First-principles data

WC run on HfPt (space group P2_1/m) finished: mean density of states in a window of roughly ±0.2 eV centred on EF = 0.462 states/eV per atom, average vF = 4.143 10⁵ m/s
r²SCAN run on YScC (space group P2/m), +2.4% uniaxial strain along [010] finished: length of lattice vector a = 5.945 angstrom, cell parameter along the b axis = 3.575 angstrom, unit cell dimension c = 6.075 angstrom, crystallographic density Dx = 3.899 g/cc, mean nearest-neighbour distance = 2.347 angstrom, shortest Sc–neighbor distance in the first coordination shell = 2.269 angstrom
SOGGA11-X run on Ga3P2As (space group Pmn21), on the lattice of Al3P2As finished: computed VBM–CBM gap = 3.74 eV
r2SCAN+D3(BJ) run on ordered W0.5Mo0.5S1.75Se0.25 (space group P3m1) finished: cell volume per atom = 18.2 Å³/atom